Relaxed structures from a DFT study of the etch step (*O)2Si(OH)2 + H2O(g) + H2O(g) → (*O)Si(OH)3 + *OH + H2O(g) (H2O breaking the Si-O back bond, with a second H2O as the proton's relay; once the site has reacted with 1 H2O) on α-quartz SiO2(10-10) with 7.6 vicinal silanols per nm²

They can include metastable forms, forms that only their symmetry keeps from distorting, and reference structures, such as a clean host or a free molecule. Many lattices were held, and may come from another functional. Learned potentials proposed many of the starting structures, and made any amorphous part.

A slab (26 H, 73 O and 30 Si atoms), relaxed in r2SCAN+rVV10 with the first 50 atoms held:
129
Lattice="11.1211 0 0 0.9374 11.7659 0 0 0 25" pbc="T T F"
O 2.27 1.44 6
O 9.13 3.794 6
O 4.869 6.147 6
O 11.729 8.5 6
O 7.468 10.853 6
H 9.507 0.821 6.15
H 1.326 1.627 6.058
H 5.245 3.174 6.15
H 8.186 3.98 6.058
H 0.985 5.527 6.15
H 3.925 6.333 6.058
H 7.845 7.88 6.15
H 10.785 8.686 6.058
H 3.584 10.234 6.15
H 6.524 11.04 6.058
O 10.154 1.363 6.607
O 5.893 3.716 6.607
O 1.633 6.069 6.607
O 8.493 8.422 6.607
O 4.232 10.776 6.607
Si 2.844 0.477 7.166
Si 9.704 2.83 7.166
Si 5.443 5.183 7.166
Si 1.182 7.536 7.166
Si 8.042 9.889 7.166
O 4.239 1.069 7.729
O 11.099 3.422 7.729
O 6.838 5.776 7.729
O 2.577 8.129 7.729
O 9.437 10.482 7.729
O 1.736 0.404 8.335
O 8.596 2.757 8.335
O 4.335 5.111 8.335
O 11.195 7.464 8.335
O 6.935 9.817 8.335
O 6.589 1.14 8.897
O 2.328 3.493 8.897
O 9.188 5.846 8.897
O 4.928 8.199 8.897
O 11.788 10.553 8.897
Si 5.005 1.33 9.123
Si 0.744 3.684 9.123
Si 7.604 6.037 9.123
Si 3.343 8.39 9.123
Si 10.203 10.743 9.123
Si 8.002 1.723 9.425
Si 3.741 4.076 9.425
Si 10.601 6.429 9.425
Si 6.34 8.782 9.425
Si 2.079 11.135 9.425
O 3.082 9.895 9.647
O 9.003 0.482 9.654
O 4.741 2.833 9.664
O 0.483 5.19 9.65
O 7.35 7.543 9.651
O 4.462 0.245 10.164
O 11.319 2.645 10.235
O 7.018 4.987 10.204
O 2.756 7.341 10.213
O 9.693 9.7 10.247
O 0.946 0.163 10.812
O 7.797 2.508 10.817
O 3.535 4.872 10.816
O 10.409 7.209 10.825
O 6.127 9.549 10.824
Si 0.614 1.622 11.412
Si 7.4 3.966 11.387
Si 3.159 6.333 11.408
Si 10.126 8.684 11.419
Si 5.822 11.04 11.377
O 7.218 11.577 12.027
O 4.463 6.96 12.141
O 1.919 2.2 12.183
O 8.679 4.562 12.172
O 11.454 9.208 12.19
O 10.467 1.477 12.408
O 6.12 3.807 12.361
O 1.926 6.169 12.439
O 8.877 8.592 12.445
O 4.569 11.073 12.361
O 6.826 7.1 13.222
O 11.051 4.646 13.314
H 4.6 11.046 13.335
Si 6.976 0.143 13.436
O 9.502 11.654 13.398
O 4.235 2.328 13.51
Si 9.479 4.882 13.531
Si 5.241 7.17 13.528
Si 2.635 2.54 13.591
Si 8.279 7.67 13.62
Si 10.007 0.589 13.68
Si 5.734 2.918 13.662
Si 1.374 5.31 13.701
Si 0.917 9.55 13.664
O 6.761 1.688 13.819
O 2.467 9.148 13.822
O 11.975 11.141 13.931
O 2.363 4.07 14.007
O 9.248 6.428 13.953
O 4.969 8.585 14.263
O 4.763 6 14.557
O 7.286 10.95 14.616
O 2.093 1.529 14.768
O 8.947 3.926 14.753
O 11.243 8.699 14.808
H 6.341 11.029 14.831
H 7.981 3.89 14.912
H 5.612 4.685 14.923
Si 3.68 9.354 14.883
H 7.884 9.446 14.943
O 4.245 10.896 14.949
O 10.109 1.494 15.016
H 1.16 1.61 15.029
H 9.681 2.378 15.001
O 6.044 3.795 14.993
O 1.3 6.186 15.046
O 8.29 8.543 15.006
H 10.297 8.826 14.986
H 3.676 11.695 15.036
H 0.846 7.049 15.05
H 4.582 6.26 15.496
O 3.253 8.854 16.345
H 7.71 7.468 16.361
H 7.935 6.01 16.817
H 3.715 8.101 16.754
O 7.353 6.766 16.941
O 4.707 6.649 17.121
H 5.699 6.663 17.176
H 4.389 5.978 17.733

A slab (24 H, 72 O and 30 Si atoms), relaxed in r2SCAN+rVV10 with the first 50 atoms held:
126
Lattice="11.1211 0 0 0.9374 11.7659 0 0 0 25" pbc="T T F"
O 2.27 1.44 6
O 9.13 3.794 6
O 4.869 6.147 6
O 11.729 8.5 6
O 7.468 10.853 6
H 9.507 0.821 6.15
H 1.326 1.627 6.058
H 5.245 3.174 6.15
H 8.186 3.98 6.058
H 0.985 5.527 6.15
H 3.925 6.333 6.058
H 7.845 7.88 6.15
H 10.785 8.686 6.058
H 3.584 10.234 6.15
H 6.524 11.04 6.058
O 10.154 1.363 6.607
O 5.893 3.716 6.607
O 1.633 6.069 6.607
O 8.493 8.422 6.607
O 4.232 10.776 6.607
Si 2.844 0.477 7.166
Si 9.704 2.83 7.166
Si 5.443 5.183 7.166
Si 1.182 7.536 7.166
Si 8.042 9.889 7.166
O 4.239 1.069 7.729
O 11.099 3.422 7.729
O 6.838 5.776 7.729
O 2.577 8.129 7.729
O 9.437 10.482 7.729
O 1.736 0.404 8.335
O 8.596 2.757 8.335
O 4.335 5.111 8.335
O 11.195 7.464 8.335
O 6.935 9.817 8.335
O 6.589 1.14 8.897
O 2.328 3.493 8.897
O 9.188 5.846 8.897
O 4.928 8.199 8.897
O 11.788 10.553 8.897
Si 5.005 1.33 9.123
Si 0.744 3.684 9.123
Si 7.604 6.037 9.123
Si 3.343 8.39 9.123
Si 10.203 10.743 9.123
Si 8.002 1.723 9.425
Si 3.741 4.076 9.425
Si 10.601 6.429 9.425
Si 6.34 8.782 9.425
Si 2.079 11.135 9.425
O 9.009 0.483 9.655
O 4.742 2.833 9.655
O 0.481 5.188 9.656
O 7.346 7.543 9.651
O 3.082 9.896 9.656
O 4.467 0.27 10.209
O 0.221 2.63 10.224
O 7.059 4.99 10.22
O 2.783 7.343 10.222
O 9.604 9.693 10.201
O 0.939 0.139 10.824
O 7.812 2.511 10.819
O 3.573 4.877 10.814
O 10.373 7.213 10.814
O 6.125 9.564 10.818
Si 0.674 1.627 11.4
Si 7.478 3.983 11.404
Si 3.194 6.335 11.413
Si 9.955 8.664 11.392
Si 5.842 11.045 11.405
O 2.036 2.153 12.099
O 7.209 11.586 12.094
O 8.799 4.544 12.156
O 4.473 6.942 12.199
O 11.21 9.261 12.2
O 10.574 1.567 12.448
O 6.21 3.875 12.396
O 1.924 6.124 12.389
O 8.679 8.496 12.371
O 4.595 11.003 12.439
H 3.247 9.837 12.648
O 2.611 9.2 13.036
O 9.602 11.694 13.254
Si 7.089 0.204 13.431
O 4.361 2.259 13.399
O 11.129 4.639 13.435
O 6.814 6.883 13.387
Si 1.105 9.597 13.389
H 4.778 11.015 13.405
Si 2.765 2.461 13.509
Si 10.094 0.592 13.645
Si 9.541 4.883 13.553
Si 5.234 7.16 13.603
Si 5.809 2.944 13.658
Si 1.492 5.241 13.676
Si 8.24 7.611 13.659
O 6.895 1.758 13.792
O 0.967 11.147 13.819
O 2.492 3.997 13.91
O 9.326 6.443 13.924
O 5.086 8.662 14.173
O 2.259 1.444 14.689
O 8.999 3.912 14.748
O 4.683 6.106 14.73
O 0.767 8.677 14.725
O 7.536 11.057 14.692
H 8.027 9.497 14.869
O 10.147 1.411 15.035
H 1.338 1.504 14.986
H 9.727 2.297 15.046
O 5.969 3.784 15.029
H 8.059 3.95 15
O 1.695 6.134 15.012
H 3.755 6.173 15.022
H 1.338 7.044 14.984
O 8.253 8.54 14.987
H 6.629 11.218 15.022
H 5.486 4.641 15.067
H 11.006 8.759 15.109
O 4.832 11.002 15.11
H 4.159 11.688 15.279
Si 4.732 9.41 15.577
H 2.488 9.054 15.743
O 3.315 9.038 16.239
H 6.707 8.741 16.371
O 5.867 9.109 16.679

A slab (24 H, 72 O and 30 Si atoms), relaxed in r2SCAN+rVV10 with the first 50 atoms held:
126
Lattice="11.1211 0 0 0.9374 11.7659 0 0 0 25" pbc="T T F"
O 2.27 1.44 6
O 9.13 3.794 6
O 4.869 6.147 6
O 11.729 8.5 6
O 7.468 10.853 6
H 9.507 0.821 6.15
H 1.326 1.627 6.058
H 5.245 3.174 6.15
H 8.186 3.98 6.058
H 0.985 5.527 6.15
H 3.925 6.333 6.058
H 7.845 7.88 6.15
H 10.785 8.686 6.058
H 3.584 10.234 6.15
H 6.524 11.04 6.058
O 10.154 1.363 6.607
O 5.893 3.716 6.607
O 1.633 6.069 6.607
O 8.493 8.422 6.607
O 4.232 10.776 6.607
Si 2.844 0.477 7.166
Si 9.704 2.83 7.166
Si 5.443 5.183 7.166
Si 1.182 7.536 7.166
Si 8.042 9.889 7.166
O 4.239 1.069 7.729
O 11.099 3.422 7.729
O 6.838 5.776 7.729
O 2.577 8.129 7.729
O 9.437 10.482 7.729
O 1.736 0.404 8.335
O 8.596 2.757 8.335
O 4.335 5.111 8.335
O 11.195 7.464 8.335
O 6.935 9.817 8.335
O 6.589 1.14 8.897
O 2.328 3.493 8.897
O 9.188 5.846 8.897
O 4.928 8.199 8.897
O 11.788 10.553 8.897
Si 5.005 1.33 9.123
Si 0.744 3.684 9.123
Si 7.604 6.037 9.123
Si 3.343 8.39 9.123
Si 10.203 10.743 9.123
Si 8.002 1.723 9.425
Si 3.741 4.076 9.425
Si 10.601 6.429 9.425
Si 6.34 8.782 9.425
Si 2.079 11.135 9.425
O 9.011 0.484 9.654
O 4.743 2.834 9.655
O 0.482 5.188 9.655
O 7.343 7.541 9.655
O 3.082 9.895 9.654
O 4.45 0.262 10.188
O 0.218 2.63 10.23
O 7.068 4.991 10.223
O 2.79 7.34 10.229
O 9.583 9.685 10.18
O 0.959 0.139 10.827
O 7.819 2.514 10.82
O 3.595 4.879 10.816
O 10.379 7.217 10.815
O 6.113 9.56 10.82
Si 0.696 1.629 11.402
Si 7.517 3.991 11.403
Si 3.187 6.325 11.418
Si 9.978 8.681 11.377
Si 5.848 11.054 11.394
O 7.232 11.625 12.01
O 2.074 2.171 12.055
O 8.854 4.554 12.127
O 11.254 9.322 12.113
O 4.437 6.944 12.251
O 6.285 3.926 12.441
O 1.919 6.077 12.388
O 8.724 8.517 12.387
H 3.89 10.577 12.396
O 10.64 1.544 12.497
O 4.722 11.057 12.547
O 2.562 9.257 12.942
O 9.606 11.686 13.181
O 4.402 2.321 13.336
Si 7.093 0.194 13.37
Si 1.053 9.564 13.408
Si 2.804 2.435 13.476
O 11.115 4.679 13.504
O 6.761 7.093 13.482
Si 9.522 4.888 13.564
H 3.279 9.026 13.566
Si 10.08 0.565 13.662
Si 5.855 2.946 13.658
Si 1.503 5.218 13.699
Si 5.167 7.168 13.668
Si 8.26 7.677 13.691
O 6.916 1.742 13.77
O 2.458 3.943 13.948
O 0.909 11.093 13.906
O 9.245 6.432 13.95
O 4.74 8.622 14.278
O 2.372 1.334 14.602
O 11.741 8.545 14.622
O 7.525 11.017 14.596
O 8.96 3.899 14.731
O 4.701 6.039 14.758
H 8.135 9.571 14.876
H 6.599 11.127 14.937
H 1.483 1.368 14.977
H 9.649 2.274 15.036
H 8.022 3.94 14.992
H 3.755 6.04 15.003
O 1.779 6.145 15.009
H 1.37 7.039 14.974
O 8.382 8.614 15.012
H 10.884 8.681 15.047
O 10.047 1.38 15.051
O 6.015 3.743 15.059
H 5.535 4.598 15.109
H 4.395 11.534 15.121
O 5.052 10.944 15.535
Si 4.816 9.351 15.766
H 6.896 8.579 16.224
O 3.391 9.158 16.507
O 6.021 8.722 16.622
H 3.201 8.324 16.943

A slab (24 H, 72 O and 30 Si atoms), relaxed in r2SCAN+rVV10 with the first 50 atoms held:
126
Lattice="11.1211 0 0 0.9374 11.7659 0 0 0 25" pbc="T T F"
O 2.27 1.44 6
O 9.13 3.794 6
O 4.869 6.147 6
O 11.729 8.5 6
O 7.468 10.853 6
H 9.507 0.821 6.15
H 1.326 1.627 6.058
H 5.245 3.174 6.15
H 8.186 3.98 6.058
H 0.985 5.527 6.15
H 3.925 6.333 6.058
H 7.845 7.88 6.15
H 10.785 8.686 6.058
H 3.584 10.234 6.15
H 6.524 11.04 6.058
O 10.154 1.363 6.607
O 5.893 3.716 6.607
O 1.633 6.069 6.607
O 8.493 8.422 6.607
O 4.232 10.776 6.607
Si 2.844 0.477 7.166
Si 9.704 2.83 7.166
Si 5.443 5.183 7.166
Si 1.182 7.536 7.166
Si 8.042 9.889 7.166
O 4.239 1.069 7.729
O 11.099 3.422 7.729
O 6.838 5.776 7.729
O 2.577 8.129 7.729
O 9.437 10.482 7.729
O 1.736 0.404 8.335
O 8.596 2.757 8.335
O 4.335 5.111 8.335
O 11.195 7.464 8.335
O 6.935 9.817 8.335
O 6.589 1.14 8.897
O 2.328 3.493 8.897
O 9.188 5.846 8.897
O 4.928 8.199 8.897
O 11.788 10.553 8.897
Si 5.005 1.33 9.123
Si 0.744 3.684 9.123
Si 7.604 6.037 9.123
Si 3.343 8.39 9.123
Si 10.203 10.743 9.123
Si 8.002 1.723 9.425
Si 3.741 4.076 9.425
Si 10.601 6.429 9.425
Si 6.34 8.782 9.425
Si 2.079 11.135 9.425
O 7.345 7.542 9.65
O 9.012 0.484 9.655
O 4.742 2.834 9.655
O 0.484 5.189 9.655
O 3.081 9.896 9.653
O 4.454 0.265 10.193
O 11.328 2.628 10.219
O 7.057 4.99 10.22
O 9.577 9.685 10.175
O 2.826 7.348 10.253
O 0.949 0.139 10.827
O 7.803 2.506 10.819
O 3.609 4.883 10.82
O 10.379 7.22 10.811
O 6.106 9.563 10.816
Si 0.651 1.625 11.4
Si 7.502 3.983 11.396
Si 3.209 6.325 11.442
Si 9.896 8.658 11.372
Si 5.839 11.051 11.4
O 7.21 11.614 12.05
O 2.009 2.172 12.091
O 8.848 4.539 12.104
O 11.098 9.292 12.224
O 4.446 6.915 12.329
O 8.589 8.449 12.295
H 3.835 10.633 12.325
O 10.553 1.543 12.447
O 6.28 3.916 12.446
O 1.918 6.084 12.385
O 4.69 11.044 12.532
O 2.477 9.272 12.847
O 4.36 2.337 13.323
O 9.557 11.694 13.271
Si 7.035 0.176 13.435
H 3.225 9.037 13.441
Si 1.006 9.597 13.402
Si 2.767 2.452 13.491
O 11.093 4.7 13.488
Si 9.497 4.895 13.542
Si 10.045 0.594 13.661
Si 5.817 2.95 13.664
Si 1.479 5.235 13.693
O 6.703 7.288 13.699
Si 8.264 7.737 13.717
O 6.852 1.731 13.817
Si 5.104 7.234 13.772
O 9.184 6.428 13.911
O 0.908 11.14 13.863
O 2.435 3.964 13.957
O 4.505 8.65 14.325
O 2.343 1.369 14.638
O 7.451 10.985 14.637
O 8.942 3.903 14.713
O 11.802 8.662 14.732
O 4.68 6.104 14.883
O 8.718 8.682 14.948
H 1.442 1.389 14.99
O 10.098 1.43 15.037
H 9.677 2.314 15.036
H 8.008 3.951 14.985
O 1.738 6.158 15.008
H 1.332 7.049 14.987
H 10.877 8.701 15.042
H 8.265 9.557 15.004
H 6.524 11.082 14.971
O 5.957 3.769 15.053
H 5.482 4.627 15.101
H 3.727 6.069 15.099
H 4.32 11.66 15.159
O 4.934 10.997 15.533
Si 4.476 9.459 15.775
H 2.195 9.119 15.934
O 3.007 9.316 16.42
O 5.634 8.874 16.738
H 5.526 7.997 17.113

A slab (24 H, 72 O and 30 Si atoms), relaxed in r2SCAN+rVV10 with the first 50 atoms held:
126
Lattice="11.1211 0 0 0.9374 11.7659 0 0 0 25" pbc="T T F"
O 2.27 1.44 6
O 9.13 3.794 6
O 4.869 6.147 6
O 11.729 8.5 6
O 7.468 10.853 6
H 9.507 0.821 6.15
H 1.326 1.627 6.058
H 5.245 3.174 6.15
H 8.186 3.98 6.058
H 0.985 5.527 6.15
H 3.925 6.333 6.058
H 7.845 7.88 6.15
H 10.785 8.686 6.058
H 3.584 10.234 6.15
H 6.524 11.04 6.058
O 10.154 1.363 6.607
O 5.893 3.716 6.607
O 1.633 6.069 6.607
O 8.493 8.422 6.607
O 4.232 10.776 6.607
Si 2.844 0.477 7.166
Si 9.704 2.83 7.166
Si 5.443 5.183 7.166
Si 1.182 7.536 7.166
Si 8.042 9.889 7.166
O 4.239 1.069 7.729
O 11.099 3.422 7.729
O 6.838 5.776 7.729
O 2.577 8.129 7.729
O 9.437 10.482 7.729
O 1.736 0.404 8.335
O 8.596 2.757 8.335
O 4.335 5.111 8.335
O 11.195 7.464 8.335
O 6.935 9.817 8.335
O 6.589 1.14 8.897
O 2.328 3.493 8.897
O 9.188 5.846 8.897
O 4.928 8.199 8.897
O 11.788 10.553 8.897
Si 5.005 1.33 9.123
Si 0.744 3.684 9.123
Si 7.604 6.037 9.123
Si 3.343 8.39 9.123
Si 10.203 10.743 9.123
Si 8.002 1.723 9.425
Si 3.741 4.076 9.425
Si 10.601 6.429 9.425
Si 6.34 8.782 9.425
Si 2.079 11.135 9.425
O 9.01 0.485 9.649
O 3.086 9.898 9.643
O 4.743 2.834 9.656
O 0.483 5.189 9.655
O 7.347 7.544 9.651
O 4.46 0.26 10.188
O 0.218 2.629 10.223
O 7.057 4.992 10.217
O 2.769 7.335 10.214
O 9.655 9.706 10.248
O 0.932 0.134 10.826
O 7.812 2.517 10.817
O 3.576 4.871 10.817
O 10.368 7.212 10.816
O 6.116 9.564 10.82
Si 0.693 1.63 11.393
Si 7.496 3.992 11.399
Si 3.145 6.314 11.403
Si 9.969 8.653 11.434
Si 5.894 11.066 11.391
O 2.091 2.139 12.033
O 7.303 11.623 11.967
O 8.821 4.556 12.138
O 4.378 6.947 12.244
O 11.213 9.161 12.318
O 6.249 3.928 12.419
O 1.878 6.073 12.373
O 8.668 8.492 12.388
H 3.93 10.719 12.42
O 10.635 1.592 12.486
O 4.811 11.113 12.579
O 2.665 9.498 12.672
H 3.357 9.055 13.197
O 9.641 11.701 13.192
Si 7.125 0.209 13.347
O 4.399 2.314 13.353
O 6.705 7.03 13.441
Si 1.202 9.617 13.371
Si 2.8 2.42 13.46
O 11.081 4.673 13.489
Si 10.112 0.591 13.649
Si 5.852 2.949 13.646
Si 9.49 4.888 13.574
O 6.931 1.76 13.733
Si 1.47 5.2 13.681
Si 5.12 7.13 13.659
Si 8.188 7.654 13.693
O 0.985 11.15 13.828
O 2.427 3.923 13.912
O 9.196 6.427 13.966
O 4.671 8.596 14.243
O 2.362 1.325 14.592
O 7.534 11.051 14.576
O 8.95 3.885 14.74
O 1.128 8.676 14.708
O 4.651 6.011 14.751
H 1.459 1.35 14.936
H 1.414 7.031 14.933
H 8.058 9.557 14.865
H 6.605 11.159 14.895
O 6.025 3.744 15.048
H 8.011 3.919 15.004
H 3.711 6.029 15.024
O 1.744 6.105 14.999
O 8.167 8.582 15.017
H 4.4 11.552 15.044
O 10.112 1.388 15.052
H 9.697 2.275 15.052
H 5.528 4.588 15.109
H 1.75 8.946 15.415
O 5.033 10.955 15.488
Si 4.76 9.364 15.691
H 6.788 8.593 16.24
O 3.278 9.126 16.363
O 5.902 8.741 16.626
H 3.173 9.399 17.28

A slab (24 H, 72 O and 30 Si atoms), relaxed in r2SCAN+rVV10 with the first 50 atoms held:
126
Lattice="11.1211 0 0 0.9374 11.7659 0 0 0 25" pbc="T T F"
O 2.27 1.44 6
O 9.13 3.794 6
O 4.869 6.147 6
O 11.729 8.5 6
O 7.468 10.853 6
H 9.507 0.821 6.15
H 1.326 1.627 6.058
H 5.245 3.174 6.15
H 8.186 3.98 6.058
H 0.985 5.527 6.15
H 3.925 6.333 6.058
H 7.845 7.88 6.15
H 10.785 8.686 6.058
H 3.584 10.234 6.15
H 6.524 11.04 6.058
O 10.154 1.363 6.607
O 5.893 3.716 6.607
O 1.633 6.069 6.607
O 8.493 8.422 6.607
O 4.232 10.776 6.607
Si 2.844 0.477 7.166
Si 9.704 2.83 7.166
Si 5.443 5.183 7.166
Si 1.182 7.536 7.166
Si 8.042 9.889 7.166
O 4.239 1.069 7.729
O 11.099 3.422 7.729
O 6.838 5.776 7.729
O 2.577 8.129 7.729
O 9.437 10.482 7.729
O 1.736 0.404 8.335
O 8.596 2.757 8.335
O 4.335 5.111 8.335
O 11.195 7.464 8.335
O 6.935 9.817 8.335
O 6.589 1.14 8.897
O 2.328 3.493 8.897
O 9.188 5.846 8.897
O 4.928 8.199 8.897
O 11.788 10.553 8.897
Si 5.005 1.33 9.123
Si 0.744 3.684 9.123
Si 7.604 6.037 9.123
Si 3.343 8.39 9.123
Si 10.203 10.743 9.123
Si 8.002 1.723 9.425
Si 3.741 4.076 9.425
Si 10.601 6.429 9.425
Si 6.34 8.782 9.425
Si 2.079 11.135 9.425
O 9.011 0.484 9.655
O 4.743 2.834 9.655
O 0.481 5.188 9.656
O 7.343 7.541 9.655
O 3.083 9.895 9.654
O 4.453 0.264 10.192
O 0.219 2.629 10.231
O 7.069 4.991 10.224
O 2.789 7.34 10.227
O 9.579 9.684 10.177
O 0.959 0.138 10.827
O 7.819 2.514 10.82
O 3.59 4.878 10.816
O 10.379 7.218 10.814
O 6.114 9.561 10.821
Si 0.701 1.628 11.401
Si 7.516 3.991 11.404
Si 3.186 6.325 11.417
Si 9.973 8.681 11.374
Si 5.846 11.053 11.397
O 2.083 2.169 12.049
O 7.227 11.623 12.024
O 8.853 4.552 12.131
O 11.243 9.331 12.114
O 4.445 6.941 12.239
O 6.281 3.926 12.438
O 1.923 6.085 12.393
O 8.719 8.514 12.384
H 3.887 10.567 12.392
O 10.652 1.543 12.502
O 4.714 11.054 12.545
O 2.544 9.241 12.951
O 9.61 11.695 13.18
O 4.404 2.317 13.343
Si 7.098 0.201 13.376
Si 1.035 9.554 13.416
Si 2.806 2.438 13.472
O 11.12 4.682 13.501
O 6.765 7.077 13.474
Si 9.528 4.889 13.564
H 3.258 9.008 13.574
Si 10.087 0.565 13.665
Si 5.855 2.952 13.659
Si 1.507 5.225 13.704
Si 5.171 7.163 13.658
Si 8.258 7.672 13.687
O 6.919 1.75 13.773
O 2.46 3.944 13.94
O 0.907 11.087 13.916
O 9.25 6.433 13.951
O 4.763 8.633 14.246
O 2.368 1.338 14.598
O 11.705 8.54 14.624
O 7.542 11.029 14.612
O 8.968 3.9 14.735
O 4.696 6.05 14.754
H 1.468 1.365 14.95
H 8.138 9.57 14.87
H 9.664 2.276 15.038
H 8.029 3.94 14.992
O 1.784 6.133 15.022
H 3.764 6.09 15.05
H 1.389 7.031 15.021
O 8.377 8.612 15.008
H 10.82 8.641 15.002
H 6.619 11.144 14.956
O 10.06 1.381 15.055
O 6.015 3.754 15.057
H 5.531 4.607 15.107
H 4.421 11.55 15.081
O 5.065 10.969 15.531
Si 4.809 9.367 15.718
H 6.876 8.63 16.26
O 3.337 9.054 16.321
O 5.988 8.764 16.63
H 3.061 9.473 17.139

A slab (24 H, 72 O and 30 Si atoms), relaxed in r2SCAN+rVV10 with the first 50 atoms held:
126
Lattice="11.1211 0 0 0.9374 11.7659 0 0 0 25" pbc="T T F"
O 2.27 1.44 6
O 9.13 3.794 6
O 4.869 6.147 6
O 11.729 8.5 6
O 7.468 10.853 6
H 1.326 1.627 6.058
H 8.186 3.98 6.058
H 3.925 6.333 6.058
H 10.785 8.686 6.058
H 6.524 11.04 6.058
H 9.506 0.821 6.15
H 5.246 3.174 6.15
H 0.985 5.527 6.15
H 7.845 7.88 6.15
H 3.584 10.234 6.15
O 10.154 1.363 6.607
O 5.894 3.716 6.607
O 1.632 6.069 6.607
O 8.493 8.422 6.607
O 4.232 10.776 6.607
Si 2.844 0.477 7.166
Si 9.704 2.83 7.166
Si 5.443 5.183 7.166
Si 1.182 7.536 7.166
Si 8.042 9.89 7.166
O 4.239 1.069 7.729
O 11.099 3.422 7.729
O 6.838 5.776 7.729
O 2.577 8.129 7.729
O 9.437 10.482 7.729
O 1.736 0.404 8.334
O 8.596 2.757 8.334
O 4.335 5.11 8.334
O 11.196 7.464 8.334
O 6.935 9.817 8.334
O 6.589 1.14 8.897
O 2.328 3.493 8.897
O 9.188 5.846 8.897
O 4.928 8.199 8.897
O 11.788 10.552 8.897
Si 5.005 1.33 9.123
Si 0.744 3.684 9.123
Si 7.604 6.037 9.123
Si 3.343 8.39 9.123
Si 10.203 10.743 9.123
Si 8.002 1.723 9.425
Si 3.741 4.076 9.425
Si 10.601 6.429 9.425
Si 6.34 8.782 9.425
Si 2.079 11.135 9.425
O 9.011 0.484 9.656
O 4.743 2.834 9.655
O 0.481 5.188 9.656
O 7.343 7.541 9.656
O 3.083 9.895 9.654
O 4.452 0.264 10.192
O 0.219 2.63 10.231
O 7.067 4.99 10.223
O 2.79 7.341 10.229
O 9.578 9.683 10.177
O 0.96 0.139 10.827
O 7.818 2.513 10.82
O 3.592 4.878 10.816
O 10.38 7.218 10.814
O 6.113 9.562 10.82
Si 0.703 1.629 11.401
Si 7.517 3.991 11.403
Si 3.189 6.325 11.418
Si 9.973 8.68 11.373
Si 5.846 11.053 11.398
O 2.085 2.172 12.047
O 7.227 11.623 12.024
O 8.855 4.553 12.126
O 11.242 9.331 12.114
O 4.449 6.942 12.24
O 6.285 3.927 12.441
O 1.928 6.086 12.396
O 8.718 8.511 12.381
H 3.887 10.57 12.393
O 10.656 1.545 12.505
O 4.716 11.053 12.547
O 2.541 9.238 12.956
O 9.611 11.697 13.173
O 4.405 2.318 13.341
Si 7.1 0.201 13.374
Si 1.032 9.553 13.418
Si 2.807 2.439 13.471
O 11.122 4.678 13.495
O 6.766 7.081 13.483
Si 9.53 4.886 13.559
H 3.256 9.009 13.58
Si 10.087 0.565 13.664
Si 5.855 2.951 13.661
Si 1.507 5.224 13.705
Si 5.172 7.164 13.661
Si 8.262 7.671 13.687
O 6.918 1.748 13.775
O 2.46 3.944 13.943
O 9.252 6.429 13.948
O 0.906 11.086 13.917
O 4.76 8.632 14.251
O 2.369 1.337 14.596
O 11.698 8.54 14.626
O 7.549 11.026 14.61
O 8.969 3.897 14.729
O 4.697 6.049 14.756
H 8.152 9.57 14.868
H 1.472 1.367 14.954
H 9.658 2.275 15.035
H 8.031 3.941 14.989
O 1.775 6.131 15.024
H 1.379 7.028 15.022
O 8.395 8.612 15.006
H 10.81 8.64 14.999
H 6.628 11.141 14.959
O 10.052 1.379 15.055
O 6.014 3.752 15.059
H 5.53 4.606 15.108
H 3.766 6.09 15.054
H 4.427 11.54 15.086
O 5.07 10.963 15.541
Si 4.817 9.36 15.726
H 6.892 8.631 16.256
O 3.352 9.041 16.341
O 6.004 8.757 16.627
H 3.09 9.437 17.174
